Simulation summary

| formula | symmetry | method | mh* (harmonic average over directions) [mₑ] | modulus of rigidity (Hill average) [GPa] | Young's modulus E in the Hill approximation [GPa] | mixing energy relative to Sc2AlN3 and Y2AlN3 in the C2/m structure [meV per atom] | Voigt-Reuss-Hill Poisson ratio ν_VRH | longitudinal acoustic velocity (polycrystalline average) [km/s] |
|---|---|---|---|---|---|---|---|---|
| YSc3Al2N6 | Cm | r²SCAN | 0.441 | 132.9 | 328.2 | 31.04 | 0.235 | 9.160 |